Simulation summary

Task: estimate the DFT (PBEsol) result for Al substituting for Mo at the (211) twin boundary in C11b MoSi₂ (solute coverage of one atom per 0.85 nm²) (remark: not checked against measurements).
Answer: ΔE_seg for the lowest-energy segregation site, bulk MoSi₂ substitutional reference (negative = attractive) -1.59 eV

Task: estimate the r²SCAN ΔSCF on r²SCAN+rVV10 geometries result for a surface Co atom (bonded to 9 Co, and to O of the adsorbate; 0.1 Å above the adsorbate-free surface's top heavy atom; one of 2 alike) beside intact adsorbed MeCHO on clean Co(0001) surface (coverage = 1.19/nm2) (remark: its calibration, in a metal, may not carry over; about the mean of a spin-split line).
Answer: Co 2p3/2 core-electron binding energy (CEBE) from EF on a scale anchored to one measured line 778.32 eV